Formula; Symmetry; Case; Theory; Remark; Result
NbPbLaKO6; #216; at 2.5 GPa; r2SCAN+rVV10; doubtful; DOS near EF (about ±0.2 eV) 0.455 states/eV per atom
H2NiSeO5; #15; -; RPBE+U; -; maximum atom-resolved spin moment 1.839 μB
BaCa2Ti3O9; Cmmm; on the lattice of BaSr2Ti3O9; GGA-PBEsol; doubtful; hole conductivity effective mass (directional harmonic mean) 1.140 m0
Ag2La; #191; -; PET-OMat-S (machine-learned potential); -; volume per atom 24.9 A^3/atom